Within optB88-vdW//rev-vdW-DF2, IrI2 on Al/Ir-terminated IrAl(110) (remark: the same calculation in rev-vdW-DF2 missed its lab check) is found to have an E$_{f}$ [reference phases: Ir(s), HI(g), H$_{2}$(g)] of -2.61 eV.